First-principles data

Within r²SCAN molecular dynamics, the recoil ejection of F from the surface of H/Si(110) (initially one H atop each surface Si) with 2.4 × 10¹⁴ cm⁻² of the H replaced by F (1.25 nm² slab at 0 K, outermost F with 1 bond to substrate Si, launched at 7.028 eV along the outward normal, single run) is found to have a gain in potential energy (at 6.6 fs) of 1.32 eV, a gain in potential energy (at 14.26 fs) of 2.87 eV, a gain in potential energy (at 23.14 fs) of 4.01 eV, a gain in potential energy (at 33.64 fs) of 4.84 eV, a gain in potential energy (at 47.14 fs) of 5.48 eV and a gain in potential energy (at 62.14 fs) of 5.75 eV.

One impact of a neutral 25 eV Ar atom on clean monoclinic HfO2(-111) surface (incident 55° off normal, on a line 1.80 Å from Hf 1.2 Å below the top and 1.58 Å from O 0.4 Å below the top, slab at 0 K, depth measured down from the highest host atom, negative above it) was studied in r²SCAN molecular dynamics (remark: one trajectory, not a mean), where its gain in potential energy (at 188.1 fs) equals 9.80 eV and its gain in potential energy (at 229.2 fs) equals 8.30 eV.